Simulation summary

DFT-r2SCAN run on trigonal tantalum hemicarbide in #164, O at a vacancy trap on the C sublattice (remark: not checked against measurements) finished: log₁₀(N_vac/N_host) for a trapped O fraction of 0.5 at T = 100 °C = -34.0, log₁₀(N_vac/N_host) for a trapped O fraction of 0.5 at T = 400 °C = -19.1, log₁₀(N_vac/N_host) for a trapped O fraction of 0.5 at T = 800 °C = -12.2
r²SCAN+rVV10 on rescaled r²SCAN geometries run on cubic vanadium monocarbide in #225, O at a vacancy trap on the V sublattice (remark: not checked against measurements; run without spin, though r2SCAN would give the crystal moments; the lone vacancy reconstructs, with host C displaced off the lattice sites) finished: log₁₀(N_vac/N_host) for a trapped O fraction of 0.5 at T = 100 °C = -51.1, log₁₀(N_vac/N_host) for a trapped O fraction of 0.5 at T = 400 °C = -28.0, log₁₀(N_vac/N_host) for a trapped O fraction of 0.5 at T = 800 °C = -17.3
PBEsol on rescaled r²SCAN geometries run on TiC in Fm-3m, O trapped at a vacancy of C (remark: not checked against measurements) finished: log₁₀(N_vac/N_host) for a trapped O fraction of 0.5 at T = 100 °C = -50.4, log₁₀(N_vac/N_host) for a trapped O fraction of 0.5 at T = 400 °C = -27.7, log₁₀(N_vac/N_host) for a trapped O fraction of 0.5 at T = 800 °C = -17.1